HSE06-D3(BJ)//r2SCAN+rVV10 with a CCSD(T) cluster correction gives the reaction N-SiH(NH2)2* + NH3 → N-Si(NH2)3* + H2 (co-reactant's ligand exchange; following N-H* + SiH2Cl2 → N-SiH2Cl* + HCl and then N-SiH2Cl* + NH3 → N-SiH2(NH2)* + HCl and then N-SiH2(NH2)* + NH3 → N-SiH(NH2)2* + H2; the grafted Si is bonded to one NH of the surface) on (0001)-oriented beta-Si3N4 with surface concentrations of 6.0 NH2/nm2 and 6.0 NH/nm2 (1.50 nm² cell) (remark: r2SCAN+rVV10 missed its lab check on barriers; a higher saddle may lie on the way) an activation barrier (from the adsorbed state) of 1.80 eV, a transition-state energy (relative to the separated reactants) of 1.44 eV and a reverse barrier (from the adsorbed products) of 2.00 eV. HSE06-D3(BJ)//r2SCAN+rVV10 predicts that the reaction H(g) + CH3* → CH4(g) (abstraction by a radical) at a surface C atom on otherwise H-covered diamond(111) (a neighbouring C bears H, 0.88 nm² cell) (remark: r2SCAN+rVV10 missed its lab check on barriers) has an activation barrier (from the adsorbed state) of 1.20 eV, a transition-state energy (relative to the separated reactants) of 1.19 eV and a reverse barrier (from the adsorbed products) of 2.40 eV.